DFT results

compound & space group & case & theory & remark & conduction-band effective mass [m_e] \\
\hline
Sc4Al3N7 & Immm & - & GGA-PBEsol & doubtful & 0.39 \\
Ga₂InLuO₆ & Cm & - & GGA-PBEsol & - & 0.25 \\
GaScB₂N₄ & P4̄2m & under uniaxial strain of -0.8% in the [110] direction & SCAN & - & 1.11 \\
GaAlN₂ & P3m1 & under uniaxial strain of -1% in the [11̄00] direction & LDA & - & 0.25 \\
AlGa₂ScN₄ & P4̄2m & - & GGA-PBEsol & - & 0.27 \\
alpha-TeO2 & P41212 & -2.4% uniaxial strain along [110] & r²SCAN & - & 0.88 \\
BiSbSe₂Te & P2/m & - & LDA & doubtful: the gap is so narrow that the bands may be inverted & 0.09 \\
GaIn₂Se₃ & - & two-dimensional crystal, uniaxially strained by +0.5% along a shortest lattice vector & WC & - & 0.17 \\
TaCu₂TlS₄ & Ama2 & - & GGA-PBEsol & doubtful & 1.14 \\
PbGeS₂ & Pmc2₁ & - & rev-vdW-DF2 & - & 0.33 \\
BiAlO3 & R-3c & - & GGA-PBEsol & - & 0.44 \\
Ta₂O₅ & C2/m & (100) plane strained biaxially by +2% & GGA-PBE & - & 0.72 \\
delafossite GaCuO₂ & R3̄m & - & GGA-PBEsol & - & 0.47 \\
Ge5SiN8 & R-3m & - & GGA-PBEsol & - & 0.40 \\
ScInN₂ & P3m1 & ε = +2% along [11̄00], all other strain components zero & rev-vdW-DF2 & - & 0.19 \\
Ga2Al5BN8 & P3m1 & - & GGA-PBE & - & 0.31 \\
Ga5AlN6 & R3 & -0.5% uniaxial strain along [0001] & r2SCAN+D3(BJ) & - & 0.21 \\
MgZn2O3 & Cm & -2% biaxial strain in the (001) plane & LDA & - & 0.23 \\
H₂TaNbO₆ & R3 & - & GGA-PBE & doubtful & 0.72 \\
BiCuBr₂I₂ & P2/m & - & LDA+U & - & 0.42 \\
GeTiO₄ & P312 & lattice parameters set to GeSiO₄ values & LAK & - & 2.84 \\
AlIn₂N₃ & Immm & lattice parameters set to Sc₂AlN₃ values & r²SCAN & - & 0.20 \\
MoSeS & C2/m & +2% biaxial strain in the (100) plane, other dimensions held & r2SCAN+D3(BJ) & - & 0.63 \\
AlGaBSb₃ & C222₁ & - & WC & - & 0.07 \\